Simulation summary

GaSbTe [Pnma, no. 62] | r2SCAN+rVV10 | bulk modulus K 20 GPa
CrOF [Pmn21, no. 31] | r2SCAN+U+rVV10 | bulk modulus K 178 GPa
Gd12Co6Pb [Im-3, no. 204] | r²SCAN | bulk modulus K 49 GPa
Li5Zr3S8 [R-3m, no. 166] | r²SCAN | bulk modulus K 57 GPa
AgZn3 [P-6m2] | r²SCAN | bulk modulus K 98 GPa
AlPO4 [P21, no. 4] | r²SCAN | bulk modulus K 17 GPa; vs experimental value: AlPO4 (berlinite, P3121): bulk modulus 29.3 GPa (single crystal, 298 K, adiabatic)
Ti4WBi2 [I4/mcm, no. 140] | r²SCAN | bulk modulus K 77 GPa
MnIr4 [I4/m, no. 87] | r²SCAN | bulk modulus K 298 GPa
CaMg2P2 [P-3m1, no. 164] | r2SCAN+rVV10 | bulk modulus K 63 GPa
half-Heusler ZrPdPb | r²SCAN | bulk modulus K 119 GPa
FeNi5P [P4/mmm, no. 123] | r²SCAN | bulk modulus K 208 GPa
TiSe [Pnma] | r2SCAN+rVV10 | bulk modulus K 112 GPa
TaRhGe [Pnma] | r²SCAN | bulk modulus K 236 GPa
Mn4N3 [P4/mmm, no. 123] | r²SCAN | bulk modulus K 149 GPa
Sc2Mo [P4/nmm, no. 129] | PBEsol | bulk modulus K 81 GPa
ScI2Br [C2/m] | r2SCAN+rVV10 | bulk modulus K 13 GPa
SrCu3Hf4O12 [Im-3, no. 204] | r2SCAN+U | bulk modulus K 209 GPa
Ni2Zn11 [I-43m, no. 217] | r²SCAN | bulk modulus K 118 GPa
LaSiTe3 [P21/c, no. 14] | r2SCAN+rVV10 | bulk modulus K 39 GPa
Y5AsSe4 [Immm, no. 71] | r²SCAN | bulk modulus K 84 GPa
Al3BC [P63/mmc, no. 194] | r²SCAN | bulk modulus K 153 GPa
AlTiN2 [P4/mmm, no. 123] | r²SCAN | bulk modulus K 279 GPa
VAl [Cmmm, no. 65] | r²SCAN | bulk modulus K 113 GPa
La2CuFeO6 [P21/c, no. 14] | r²SCAN | bulk modulus K 166 GPa